First-principles data

formula  space group  case  method  density of states within about 0.4 eV of the Fermi energy [states/eV per atom]
tetragonal La<sub>2</sub>Ta<sub>2</sub>O<sub>5</sub>Se<sub>2</sub>  I4/mmm  neutral selenium vacancy defect, 33-atom simulation cell  r2SCAN  0.326